{"compound": "(101) face of alpha-cristobalite SiO₂ carrying 4.9 hydroxyls per square nanometre as single silanols", "system": "C atom (in a molecule with no bond to the surface; bonded to H, N and C; one of 2 alike) of intact adsorbed pyrrole, surface concentration Γ = 0.61 nm⁻²", "method": "r2SCAN ΔSCF on r2SCAN+rVV10 geometries", "remark": "not checked against measurements", "core-level C 1s binding-energy shift (relative to C bonded to H, N and C in gaseous pyrrole) [eV]": -0.13, "initial-state part of the C 1s shift (relative to C bonded to H, N and C in gaseous pyrrole) [eV]": 0.56, "final-state (screening) part of the C 1s shift (relative to C bonded to H, N and C in gaseous pyrrole) [eV]": -0.69}